Task: estimate the r2SCAN+rVV10 result for YBi2ScO8 [C2/c].
Answer: E_form -2.24 eV atom⁻¹

Task: estimate the r2SCAN result for Al3CoNb2 [P4/mmm].
Answer: E_form -0.43 eV atom⁻¹